Calculations on Zn<sub>3</sub>CdSSe<sub>2</sub>Te [Cm] with optB88-vdW (remark: doubtful: it includes the strain energy of another functional's geometry) yield an energy of mixing ΔE<sub>mix</sub> (reference states: Zn<sub>4</sub>SSe<sub>2</sub>Te and Cd<sub>4</sub>SSe<sub>2</sub>Te, both in space group Cm) of 8.610 meV per atom.